VAg5Zn4 [P4/mmm, #123] / PET-OMat-S (machine-learned potential) / lowest q = 0 optical phonon frequency ν_opt (minus sign if imaginary): 39.21 1/cm
Mn3Ir13 [Amm2, #38] / PET-OMat-S (machine-learned potential) (remark: not the ground state) / lowest q = 0 optical phonon frequency ν_opt (minus sign if imaginary): 87.58 1/cm
Hf2VB6 [P6/mmm] / PBEsol / lowest q = 0 optical phonon frequency ν_opt (minus sign if imaginary): 196.4 1/cm
Ta2NbMo3 [R-3m, #166] / PBEsol / lowest q = 0 optical phonon frequency ν_opt (minus sign if imaginary): 118.6 1/cm
TaPd2Au [R-3m, #166] / PBEsol / lowest q = 0 optical phonon frequency ν_opt (minus sign if imaginary): 52.81 1/cm
Na6GeSO8 [I41/amd] / MACE-MPA-0 (machine-learned potential) / lowest q = 0 optical phonon frequency ν_opt (minus sign if imaginary): 14.53 1/cm
LaAgInGa2 [Imm2, #44] / PET-OMat-S (machine-learned potential) / lowest q = 0 optical phonon frequency ν_opt (minus sign if imaginary): 51.95 1/cm
CoVAl [I4mm, #107] / PBEsol / lowest q = 0 optical phonon frequency ν_opt (minus sign if imaginary): 239.2 1/cm
MgCdBe2S4 [P3m1, #156] / SevenNet-l3i5+D3(BJ) (machine-learned potential) / lowest q = 0 optical phonon frequency ν_opt (minus sign if imaginary): 29.79 1/cm
BeZn3S2Se2 [R3m] / PBEsol / lowest q = 0 optical phonon frequency ν_opt (minus sign if imaginary): 46.00 1/cm
Sr2RhCoN [P4/mmm, #123] / PBEsol / lowest q = 0 optical phonon frequency ν_opt (minus sign if imaginary): 40.14 1/cm
Co2AlSn2 [P-3m1, #164] / PBEsol / lowest q = 0 optical phonon frequency ν_opt (minus sign if imaginary): 123.2 1/cm
LuZnGe [P63/mmc] / SevenNet-l3i5 (machine-learned potential) / lowest q = 0 optical phonon frequency ν_opt (minus sign if imaginary): -82.40 1/cm
TiZnAl [P63/mmc, #194] / PBEsol / lowest q = 0 optical phonon frequency ν_opt (minus sign if imaginary): 100.7 1/cm
Mg4RhPdGe2 [P-6m2, #187] / PET-OMat-S (machine-learned potential) / lowest q = 0 optical phonon frequency ν_opt (minus sign if imaginary): 77.34 1/cm
RhAg3Cu4 [I4/mmm, #139] / MACE-MPA-0 (machine-learned potential) / lowest q = 0 optical phonon frequency ν_opt (minus sign if imaginary): 91.32 1/cm
Rh4NiPt5 [P3m1, #156] / PET-OMat-S (machine-learned potential) / lowest q = 0 optical phonon frequency ν_opt (minus sign if imaginary): 14.09 1/cm
AlPSSe3 [P1, #1] / MACE-MPA-0+D3(BJ) (machine-learned potential) / lowest q = 0 optical phonon frequency ν_opt (minus sign if imaginary): 62.21 1/cm
YCo2P2 [I4/mmm, #139] / PBEsol / lowest q = 0 optical phonon frequency ν_opt (minus sign if imaginary): 176.3 1/cm
Nb2MoAl [Fm-3m, #225] / r2SCAN / lowest q = 0 optical phonon frequency ν_opt (minus sign if imaginary): 129.2 1/cm
Zn3V2O8 [C2/m, #12] / PBEsol / lowest q = 0 optical phonon frequency ν_opt (minus sign if imaginary): 81.59 1/cm / direction-averaged optical dielectric constant: 4.436 / isotropically averaged refractive index n(λ → ∞): 2.106
In2CN2O2 [P-3m1, #164] / r2SCAN / lowest q = 0 optical phonon frequency ν_opt (minus sign if imaginary): 97.09 1/cm
Ge2SeTe, 2D sheet / r2SCAN (remark: doubtful: it relaxed to a cell whose proportions differ from the given one's by over 8%) / lowest q = 0 optical phonon frequency ν_opt (minus sign if imaginary): 68.32 1/cm
ScAlTa2O8 [I-4, #82] / SevenNet-l3i5 (machine-learned potential) / lowest q = 0 optical phonon frequency ν_opt (minus sign if imaginary): -67.37 1/cm
RuNi2Ga [P4/mmm, #123] / MACE-MPA-0 (machine-learned potential) / lowest q = 0 optical phonon frequency ν_opt (minus sign if imaginary): 71.58 1/cm
YScCu2O2Se2 [P4mm] / MACE-MPA-0 (machine-learned potential) / lowest q = 0 optical phonon frequency ν_opt (minus sign if imaginary): 27.45 1/cm
C4H12I4N2 [P-1] / PBEsol / lowest q = 0 optical phonon frequency ν_opt (minus sign if imaginary): 29.07 1/cm / direction-averaged optical dielectric constant: 4.367 / isotropically averaged refractive index n(λ → ∞): 2.090
Mg2AgAlTe4 [I-42m, #121] / PBEsol / lowest q = 0 optical phonon frequency ν_opt (minus sign if imaginary): 36.60 1/cm / direction-averaged optical dielectric constant: 7.019 / isotropically averaged refractive index n(λ → ∞): 2.649
Ir7Pt [Fmm2] / PET-OMat-S (machine-learned potential) / lowest q = 0 optical phonon frequency ν_opt (minus sign if imaginary): 84.86 1/cm
C8H2Cl4O4 [C2/m, #12] / rVV10 / lowest q = 0 optical phonon frequency ν_opt (minus sign if imaginary): 42.50 1/cm
Y2GdScS6 [C2/m, #12] / SevenNet-0 (machine-learned potential) / lowest q = 0 optical phonon frequency ν_opt (minus sign if imaginary): 59.40 1/cm
PtAu15 [P-6m2] / SevenNet-l3i5 (machine-learned potential) / lowest q = 0 optical phonon frequency ν_opt (minus sign if imaginary): 24.01 1/cm